First-principles data

| Formula | System | Functional | Remark | Result |
|---|---|---|---|---|
| α-AlF3(01-12) at its fivefold site | reaction Al(NMe3)* + NMe3(g) → Al(NMe3)2* at a top Al atom (originally bonded to 5 F), 1.92 nm² cell | HSE06-D3(BJ)//r2SCAN+rVV10 | not checked against measurements; a state may be metastable | reaction energy of the ligand's uptake 1.22 eV |
| Ge(100)-p(2×2) (clean, buckled dimers) | C atom (in C2H5Zn; bonded to 2 H, C and Zn) of reacted ZnEt2 (split into C2H5Zn (on Ge) and C2H5 (on Ge)), adsorbate coverage of 0.78 per nm² | HSE06 ΔSCF on r2SCAN+rVV10 geometries | its lab check passed, but had no case like this; other products may be lower | C 1s core ionization energy (relative to the vacuum level of the surface with no adsorbate, calibrated using one experimental peak) 288.28 eV |